Calculated properties

initially bare tetragonal SrTiO3(001), SrO-ended, after adsorbing 9.9 HCl per nm², 1.21 nm² cell by r²SCAN+rVV10 (remark: a rebuilt layer, which a real surface needn't reach) => mean Bader charge before modification of surface O bonded to 1 H of the added atoms -1.37 e, average Bader charge on surface O atoms with 1 added H, after surface modification -1.29 e, mean length of the intact back bonds to Sr, Ti before the modification (surface O bonded to 1 H of the added atoms) 2.359 Å, mean length of the intact back bonds to Sr, Ti after the modification (surface O bonded to 1 H of the added atoms) 2.383 Å
gaseous BH2(NMe2), name: (dimethylamino)borane by binary-encounter-Bethe (BEB) theory on Hartree-Fock orbitals with an ωB97M-V threshold (remark: this method missed its lab check) => peak value of the total electron ionisation cross-section Q_ion 10.0 Å²
diamond (carbon), substitutional Mo atom, charge 0, spin 1, about Td symmetry, nucleus: C with 4 C at 1.52 to 1.55 Å, 3.93 Å from the atom with the most spin, mean of 12 alike by PBEsol on HSE06 geometries => isotropic ¹³C hyperfine coupling constant 1.46 MHz, axial component b of the carbon-13 hyperfine tensor (A∥ = a + 2b) 0.45 MHz, spin density integrated over the atom's Voronoi cell 0.004 electrons
homogeneous gas-phase protolytic reaction between In(CH3)2F and HF producing In(CH3)F2 and CH4 by ωB97M-V//ωB97X-D3(BJ) => ΔHr(T = 298 K) -78.6 kJ mol⁻¹, molar Gibbs energy change on reaction at 100 °C and a pressure of 1 bar -76.7 kJ mol⁻¹, molar Gibbs energy change on reaction at 200 °C and a pressure of 1 bar -76.2 kJ mol⁻¹, molar Gibbs energy change on reaction at 300 °C and a pressure of 1 bar -75.5 kJ mol⁻¹, molar Gibbs energy change on reaction at 400 °C and a pressure of 1 bar -74.7 kJ mol⁻¹
amorphous oxide with a metal composition of In:Ga:Zn = 5:1:6, Zn atom (bonded to 5 O; 3.19 Å from the defect) at interstitial H (charge +1; as a hydroxyl; nearest metals In at 2.6 Å, In at 2.6 Å, Zn at 2.7 Å, Zn at 2.7 Å and In at 3.0 Å) by HSE06 on r²SCAN geometries (remark: such values missed their lab check; a learned potential made the glass) => zinc-67 quadrupolar coupling C_Q 27.4 MHz
ferroelectric LiTaO3 [R3c], Er on Ta's site by DD-RSH-CAM (remark: 4f levels left out) => transition level ε(−/2−) measured from the VBM 2.14 eV, transition level ε(−/2−) measured down from the CBM 4.41 eV
NH2/NH-terminated β-Si3N4(0001) (6.0 NH2/nm², 6.0 NH/nm²), etch step (*N)2(*NH)SiF + HF(g) + H2O(g) → (*N)2SiF2···*NH2 + H2O(g) (HF adding across the Si-N back bond (to *NH), with H2O as the proton's relay; biaxially strained by -2%), simulation cell of 1.44 nm² by transition-state theory on r²SCAN+rVV10 (remark: this method missed its lab check on barriers; other bonds change too; the products lie above the transition state) => log₁₀ of the surface reaction rate constant k (s⁻¹) from the adsorbed state at 25 °C -9.3, log₁₀ of the surface reaction rate constant k (s⁻¹) from the adsorbed state at 250 °C -0.1, log₁₀ of the surface reaction rate constant k (s⁻¹) from the adsorbed state at 600 °C 4.8
OH-terminated m-ZrO2(-111) (4.5 bridging OH nm⁻²), C atom (in C12H10Co2O6; bonded to O and Co; one of 5 alike) of reacted dicobalt hexacarbonyl tert-butylacetylene (rearranged), surface coverage 0.75 nm⁻² by HSE06 ΔSCF on r²SCAN+rVV10 geometries (remark: its lab check passed, but had no case like this; other products may be lower; less sure, as electrons probably drifted into a level that the hole pulls down) => C 1s binding energy (referenced to the vacuum level of the adsorbate-free surface, calibrated to one measured line) 292.66 eV
c-diindium trioxide, Mo substitutional on In, C2-symmetry In site, charge +2, N↑ − N↓ = 1, free carriers not scattering phonons, 1e20 cm⁻³ defects by PBEsol (partly with r²SCAN force constants) + T-matrix and Boltzmann transport (remark: the same calculation in r2SCAN missed its lab check on dopants that give free carriers; leaves out scattering by the defect's spin or reorientation; the force constants are rough; sensitive to a small gap between the defect's levels) => average phonon-defect relaxation rate 1/τ at 0.5 THz, mass mismatch only 0.00046 ns⁻¹, average phonon-defect relaxation rate 1/τ at 1 THz, mass mismatch only 0.0074 ns⁻¹, average phonon-defect relaxation rate 1/τ at 1.5 THz, mass mismatch only 0.039 ns⁻¹, average phonon-defect relaxation rate 1/τ at 2 THz, mass mismatch only 0.14 ns⁻¹, average phonon-defect relaxation rate 1/τ at 3 THz, mass mismatch only 0.98 ns⁻¹, average phonon-defect relaxation rate 1/τ at 4 THz, mass mismatch only 3.3 ns⁻¹
H-capped (001) face of silicon with 2×1 periodicity, band of the Ge-B stretch of BH2 bonded to two Ge (mixed with the skeletal bend at GeH bonded to B, Ge and two Si; the higher in wavenumber of 2 such; one mode per cell) at the reacting site after the step BH3(g) + H* → BH2* + H2(g) (at a surface Ge atom next to Ge), in-plane cell area of 2.4 nm² by PBEsol (remark: not checked against measurements; the product may have lower forms) => out-of-plane IR intensity per cell 0.5 km/mol
CuAu-ordered Ga0.5Al0.5As [P-4m2], Fe substitutional on Al, chemically ordered alloy by r2SCAN => QTAIM charge of the Fe atom with the defect in the 0 charge state 0.85 e, QTAIM charge of the Fe atom with the defect in the -1 charge state 0.74 e
GaAl3P4 [P-43m], Cr on Ga's site, an ordered alloy, with the pure elements as reservoirs by HSE06 (remark: a hybrid suits this metal reservoir poorly; not checked against measurements) => defect formation energy at mid-gap 1.50 eV, most stable charge state with the Fermi level at midgap 0.00 e, formation energy (charge +1, Fermi level at VBM) 1.09 eV, formation energy (charge 0, Fermi level at VBM) 1.50 eV, formation energy (charge -1, Fermi level at VBM) 2.75 eV, formation energy (charge -2, Fermi level at VBM) 5.03 eV
I adatom on Ru(0001) precovered with 4.9 C2H5 per nm², in-plane cell area 1.02 nm² by RPBE//rev-vdW-DF2 (remark: the same calculation in rev-vdW-DF2 missed its lab check on clean surfaces; the layer has a lower arrangement that the search missed; the search may have missed a lower arrangement of the layer) => adsorption energy (negative values indicate binding) -2.42 eV, coverage-induced change in adsorption energy from the clean surface (positive if weaker) 0.56 eV
1.3×10²¹ cm⁻³ V-doped SiC (polytype 4H, P63mc, C-site dopant fraction 2.78%), neutral dopants in a periodic cell, on a hexagonal site adjacent to 4 Si, pure-host r2SCAN lattice, site symmetry m, spin-orbit coupling excluded by r2SCAN (remark: not checked against measurements; another form is close in energy, and other methods may prefer it) => ΔEV on doping (host-core aligned) -0.124 eV, VBM spectral weight 82 %, atom-projected weight of V at the valence band edge EV 0.9 %, Ev(minority spin) − Ev(majority spin) 0.009 eV, CBM shift upon doping, with host-core alignment -0.052 eV, conduction-band-edge spectral weight after doping 83 %
cubic boron nitride, pair made of a B monovacancy and a Si substitutional on B, charge state -2, Cs symmetry by RPBE at r²SCAN's lattice => defect bond length d_Si-N (shortest) 1.608 angstrom
a free-standing (011) film of 5 cation layers cut from polar orthorhombic (Pmn21) HfO2, indexed on a 3.4 × 5.1 × 3.8 Å cell, at -1.5% biaxial strain, bare, faces named by its polarization as cut by r²SCAN+rVV10 (remark: not checked against measurements; the film left that phase as it relaxed, and what it became depends on the search) => cation layer 1 effective coordination number (layers numbered from the +P face) 5.9, cation layer 2 effective coordination number (layers numbered from the +P face) 6.7, cation layer 3 effective coordination number (layers numbered from the +P face) 6.7, cation layer 4 effective coordination number (layers numbered from the +P face) 6.7, cation layer 5 effective coordination number (layers numbered from the +P face) 5.9